Calculated properties

Formula  Space group  Method  Formation energy per atom [eV per atom]  expt.
SrHg₂BeS₄  I-42m  DFT (r2SCAN)  -0.95  -
KNa₄In₂  Pmmn  r²SCAN+rVV10  -0.10  -
NbSbS₂  P6₃/mmc  r²SCAN+rVV10  -0.92  -
FeOCl-type zirconium nitride iodide  -  r²SCAN+rVV10  -1.67  -
IrBe₂  I4/mmm  DFT (r2SCAN)  -0.57  -
hexagonal zirconium(II) oxide  -  DFT (r2SCAN)  -2.90  -
CsAuO₂  Cmcm  DFT (r2SCAN)  -0.90  -
Tc₂BeSi₂  I4/mmm  DFT (r2SCAN)  -0.37  -
Mg2TaN3  C2/c  DFT (r2SCAN)  -1.32  -
epsilon1-Cu3Ge  Pmmn  DFT (PBE)  0.00  -
Rb₂Ge₂Se₅  C2/c  DFT (r2SCAN)  -0.82  -
Ca2Hg  Pnma  DFT (r2SCAN)  -0.45  formation enthalpy -120 kJ/mol, or -0.415 eV/atom (298 K, Knudsen effusion mass spectrometry)